DFT results

crystal & space group & case & method & remark & result \\
\hline
amorphous ZrO$_{2}$ on an amorphous Al$_{2}$O$_{3}$ substrate & - & Zr atom (bonded to 7 O at 2.06 to 2.45 Å; 2.1 Å from the defect's centre; 0.5 Å into the amorphous ZrO2 from the interface) at an O vacancy (charge +2; 0.6 Å into the amorphous ZrO2 from the interface) in a stack & r2SCAN ΔSCF on HSE06 geometries & atoms' shifts narrowly missed their lab check; one small model of the interface; includes a wider rearrangement of the stack & Zr 3d XPS peak shift toward higher binding energy from the average position inside the amorphous ZrO$_{2}$ before the defect is introduced 1.21 eV \\
monoclinic ZrO$_{2}$ & #14 & $\mathrm{Li_{Zr}}$ defect, charge -3, atom: Zr with 7 O at 1.95 to 2.34 Å, 3.7 Å from the defect & HSE06 ΔSCF on r2SCAN geometries & such values missed their lab check, which had only other elements & Zr 3d binding energy shift with respect to the pristine bulk -0.77 eV \\
ordered Hf$_{0.5}$Zr$_{0.5}$O$_{2}$ & #7 & $\mathrm{H_{i}}$–$\mathrm{O_{i}}$, polar orthorhombic phase, Hf and Zr in alternate (001) planes, charge -3, atom: Zr with 1 H at 1.93 Å and 8 O at 2.06 to 2.76 Å, 1.9 Å from the defect & r2SCAN ΔSCF & such values missed their lab check, which had only other elements & Zr 3d binding energy shift with respect to the pristine bulk -0.79 eV; Zr 3d BE shift due to initial-state effects, relative to the perfect lattice -0.55 eV; ΔE$_{B}$(Zr 3d) due to final-state effects (vs. the pristine host) -0.24 eV \\
o-Hf$_{0.5}$Zr$_{0.5}$O$_{2}$(100) on a-SiO$_{2}$ & - & Zr atom (bonded to 7 O at 1.99 to 2.60 Å; 2.4 Å from the defect's centre; 3.9 Å into the orthorhombic Hf0.5Zr0.5O2 from the interface) at an O vacancy (charge +2; 1.8 Å into the orthorhombic Hf0.5Zr0.5O2 from the interface) in a stack & PBEsol ΔSCF on HSE06 geometries & atoms' shifts narrowly missed their lab check; one small model of the interface; the alloy is an ordered stand-in & defect-induced shift in the Zr 3d binding energy of the same atom 0.22 eV; initial-state contribution to the Zr 3d core-level shift relative to the same atom without the defect 0.21 eV; final-state relaxation contribution to the Zr 3d BE shift vs. the same atom with no defect 0.01 eV \\
zircon-type ZrSiO$_{4}$ & - & $\mathrm{Vac_{Zr}}$ defect, charge -2, atom: Zr with 7 O at 1.96 to 2.24 Å, 3.6 Å from the defect & HSE06 ΔSCF on r2SCAN geometries & such values missed their lab check, which had only other elements & Zr 3d binding energy shift with respect to the pristine bulk -0.70 eV \\